Computed values

formula & symmetry & theory & remark & net magnetic moment μ [μB/atom] \\
\hline
Fe2 O7 Sr3 & I4/mmm & r2SCAN & the magnetic order is undecided & 0.65 \\
CuFeIrS4 & Imma & r2SCAN & - & 0.00 \\
SrMg2Sb2 & P-3m1 & HSE06 & - & 0.00 \\
CdI2-type hafnium diselenide & - & r2SCAN & - & 0.00 \\
Sc2Cu2P3 & R-3m & r2SCAN & - & 0.00 \\
Mg2 N3 Nb1 & P2₁/c & r2SCAN & - & 0.00 \\
bismuth(III) sulfate & C2/c & r2SCAN & - & 0.00 \\
Ag1 Ba6 Rh2 & P3̄1m & r2SCAN+rVV10 & - & 0.00 \\
niobium oxide arsenate & C2/c & r2SCAN+rVV10 & - & 0.00 \\
NaMn2Mo2O10H3 & C2/m & r2SCAN+U & - & 0.00 \\
Ge1 N4 Si1 Zn2 & P2₁ & HSE06 & - & 0.00 \\
Bi1 Ni1 Te1 & Pmn2₁ & PBEsol & - & 0.00 \\
Al13 Ba7 & P3̄m1 & r2SCAN & - & 0.00 \\
Bi1 Ho1 Pt1 & F4̄3m & r2SCAN & 4f moments left out & 0.00 \\
ScSbS3 & P21/m & r2SCAN & - & 0.00 \\
Cd1 Se5 Zn4 & I4̄m2 & r2SCAN & - & 0.00 \\
HfZr4N5 & I4/m & r2SCAN & - & 0.00 \\
Ba3 O7 Zr2 & I4/mmm & r2SCAN+rVV10 & - & 0.00 \\
ScCrSbO6 & Cc & r2SCAN+U & - & 0.22 \\
F2 O8 P2 Sr1 V2 & P1 & r2SCAN+U & the magnetic order is undecided & 0.27 \\
stannite-type CuZn₂InS₄ & - & r2SCAN+rVV10 & - & 0.00 \\
Al1 Si1 Sr1 & P6̄m2 & PBEsol & - & 0.00 \\
In2GeS & I-42d & r2SCANh & - & 0.00 \\
Ba2 Ge3 Pd1 & Fmmm & r2SCAN & - & 0.00 \\